Calculated properties

Task: estimate the r2SCAN with semicore states result for an O atom (bonded to 3 Ga at 1.88 to 1.91 Å) (the higher in coupling of 2 such) in amorphous oxide of In and Ga in the atomic ratio 1:5 (non-defective cell, melt-quench realization 5) (remark: such values missed their lab check; a learned potential made the glass).
Answer: ¹⁷O quadrupole coupling constant (C_Q) 6.56 MHz

Task: estimate the r2SCAN result for an O atom (bonded to 2 Ga and 1 Zn; 3.21 Å from the defect) at interstitial H (charge +1; as a hydroxyl; nearest metals Ga at 2.4 Å, Ga at 2.4 Å, Ga at 2.6 Å, Ga at 2.9 Å and Ga at 2.9 Å) in amorphous Ga-Zn oxide (Ga:Zn = 2:1) (remark: such values missed their lab check; a learned potential made the glass; includes a lasting rearrangement of the glass).
Answer: ¹⁷O quadrupole coupling constant (C_Q) 5.64 MHz and asymmetry parameter of the nuclear quadrupole interaction 0.57